wurtzite GaN (P63mc), Al on Ga's site next to interstitial N, charge 0, C1 symmetry, local vibrational mode: the 5th highest of 6, in a phonon gap / r2SCAN meta-GGA (remark: its lab check passed, but had no case like this) / isotope shift of the harmonic wavenumber (¹⁵N in place of ¹⁴N at the defect's N) -0.3 cm-1
C-type yttrium oxide, aluminum–aluminum complex (Al(Y)–Al(Y)), charge 0, C1 symmetry, local vibrational mode: the 2nd highest of 3, mainly a stretch of O-Al / r2SCAN meta-GGA (remark: its lab check passed, but had no case like this; the structure may be metastable in r2SCAN; may lie within the host's longitudinal optical band) / isotope shift of the harmonic wavenumber (¹⁸O in place of ¹⁶O at an O 1.83 Å from the defect's Al) -15.9 cm-1